Simulation summary

At the HSE06-D3(BJ)//r2SCAN+rVV10 with a ωB97M-V cluster correction level, the etch step (*CH2)Si(CH3)3 + HF(g) + NH3(g) → *CH3 + NH3(g) + SiF(CH3)3(g) (HF breaking the last Si-C back bond, with NH3 as the proton's relay) on α-cristobalite SiO2(101) with 4.9 single silanols per nm² (1.63 nm² cell) (remark: r2SCAN+rVV10 missed its lab check on barriers; a barrierless path may exist; the saddle covers only part of the step) shows an intrinsic activation barrier (referenced to the adsorbed reactants) of 2.02 eV, a barrier height relative to the separated reactants of 0.57 eV and an activation energy of the reverse reaction starting from the adsorbed products of 2.74 eV.

At the rev-vdW-DF2//r2SCAN+rVV10 level, the reaction Ge-H* + GaMe3 → Ge-GaMe2* + CH4 (ligand exchange on a hydrogen-ended surface) on Ge(100)-(2×1), with one H on each dimer atom (1.28 nm² cell) (remark: not checked against measurements) shows a transition-state energy relative to the adsorbed state of 0.81 eV, a transition state energy with respect to the isolated reactants of 0.37 eV, a reverse reaction barrier relative to the adsorbed product state of 1.64 eV and an overall energy barrier including desorption (largest rise from any state to a later one) of 0.81 eV.